Calculated properties

When Ca2 Cu5 Pd5 (Pmmm) is calculated with r²SCAN, the imaginary dielectric function ε2 (interband only) at 0.5 eV is 32, the imaginary dielectric function ε2 (interband only) at 0.75 eV is 31, the imaginary dielectric function ε2 (interband only) at 1 eV is 30, the imaginary dielectric function ε2 (interband only) at 1.25 eV is 25, the imaginary dielectric function ε2 (interband only) at 1.5 eV is 21 and the imaginary dielectric function ε2 (interband only) at 2 eV is 14.
We ran r²SCAN on K3 O7 Si2 Tm1 (P6₃/mcm) and found that its formation energy is -2.97 eV per atom.
When Pd1 Pt5 Rh4 (P4/mmm) is calculated with r²SCAN, the mean atomic volume is 14.7 Å³ per atom.
When La1 Ru1 Y2 (Cmcm) is calculated with r²SCAN, the C11 is 95.5 GPa, the C12 is 29.9 GPa, the C13 is 37.4 GPa, the C22 is 63.4 GPa, the C23 is 21.5 GPa and the C33 is 70.2 GPa.
We ran HSE06 on Co3 O16 P4 (P2₁/c) and found that its calculated lowest direct bandgap is 0.90 eV.
When Bi3 Ca4 F2 Sr2 (I4/mmm) is calculated with r2SCAN+rVV10, the formation energy is -1.87 eV per atom.
We ran r2SCAN+U on Co1 Fe4 La3 O15 Sr2 (R3m) and found that its electric field gradient Vzz at Co is 0.20 ×10²¹ V/m², its quadrupole asymmetry parameter for cobalt is 0.00, its Co quadrupolar coupling constant CQ (absolute value) is 1.99 MHz and its position of the highest-frequency peak in the cobalt NQR spectrum is 0.426 MHz.
When Ca2AgBiSe4 (P2/m) is calculated with r2SCAN+rVV10, the pressure coefficient of the band gap dE_g/dP is 10.9 meV/GPa, the calculated dE_g/d ln V is -0.64 eV, the calculated derivative of the smallest direct gap with respect to ln V is -0.75 eV and the K is 58.6 GPa.
When I8 Pb3 Rb2 (C2/m) is calculated with r2SCAN+rVV10, the hull distance is 42 meV atom⁻¹, the E_coh per atom is 2.75 eV per atom, the volumetric mass density is 4.77 g/cc and the formation enthalpy with spin-orbit coupling is -0.947 eV per atom.
We ran r²SCAN on Ir3 Mg1 V2 (P4/mmm) and found that its mean atomic volume is 14.2 Å³ per atom.
We ran r2SCAN+U on KNaPu2Br8 (P2/m) and found that its electric field gradient Vzz at K is 1.25 ×10²¹ V/m², its quadrupole asymmetry parameter for potassium is 0.36, its K quadrupolar coupling constant CQ (absolute value) is 1.82 MHz, its position of the highest-frequency peak in the potassium NQR spectrum is 0.930 MHz, its electric field gradient Vzz at Na is 0.78 ×10²¹ V/m² and its quadrupole asymmetry parameter for sodium is 0.33.
When Ba1 Bi2 Ca2 (P-3m1) is calculated with r2SCAN+rVV10, the valence-band hole effective mass within the ab plane is 2.1 m_e and the hole effective mass along [001] is 0.33 m_e.
We ran r2SCAN shifted to the HSE06 gap on Ca1 F1 S1 (Cmce) and found that its refractive index in the long-wavelength limit is 2.03, its optical permittivity ε_opt is 4.11, its refractive index n (λ = 589 nm) is 2.10, its double refraction at long wavelengths is 0.289, its optical birefringence at 589 nm is 0.340 and its threshold energy for direct absorption of 1 per micrometer is 3.32 eV.
When Ca2 Ga4 Pd1 Zn3 (P-4m2) is calculated with r²SCAN, the density of states at the Fermi energy is 0.39 per eV per atom.
We ran r²SCAN on Co1 Ge2 Ir1 Mg2 (Ibam) and found that its density of states at the Fermi energy is 0.43 per eV per atom.
When Ca2Rh4InSn3 (P-4m2) is calculated with r²SCAN, the density of states at the Fermi level with spin-orbit coupling is 0.47 per eV per atom.
When Ag1 Cs1 Pa1 Te4 (P2₁/m) is calculated with r2SCAN+rVV10, the mean Bader effective charge QB of Cs is 0.76 e, the mean Bader effective charge QB of Ag is 0.01 e, the mean Bader effective charge QB of Pa is 1.87 e and the mean Bader effective charge QB of Te is -0.66 e.
We ran r²SCAN on La3Y13O24 (P1) and found that its mean atomic volume is 15.6 Å³ per atom.
We ran r²SCAN on Ti6Rh7Ga16 (Fm-3m) and found that its density of states at the Fermi energy is 0.48 per eV per atom.
When Ac1 Os1 Ru1 Si2 (I-4m2) is calculated with r²SCAN, the 6d-projected local density of states at the Fermi level per eV per actinium atom is 0.36, the 5f-projected local density of states at the Fermi level per eV per actinium atom is 0.076, the 4d-projected local density of states at the Fermi level per eV per ruthenium atom is 0.36, the 5d-projected local density of states at the Fermi level per eV per osmium atom is 0.37 and the 3p-projected local density of states at the Fermi level per eV per silicon atom is 0.13.
We ran r²SCAN on weberite-type Na₂MgInF₇ and found that its bulk modulus divided by modulus of rigidity is 1.57, its longitudinal wave speed cL is 5.28 km s⁻¹, its shear-wave speed cs is 3.10 km s⁻¹, its average sound velocity is 3.43 km s⁻¹, its characteristic Debye temperature Θ is 439 K and its minimum lattice thermal conductivity is 1.2 W/m-K.
We ran r²SCAN on Ni3 Pt2 (R-3m) and found that its normalized volume derivative of the magnetic moment, (V/M)(dM/dV) is 0.81 and its K is 220 GPa.
We ran r²SCAN on Hf2Mn2Ga (P4/mbm) and found that its magnetization is 0.71 T and its spin polarization of the density of states at the Fermi level is 14 %.
We ran r2SCAN+rVV10 on β-CuAlCl₄ and found that its me* is 0.42 m_e.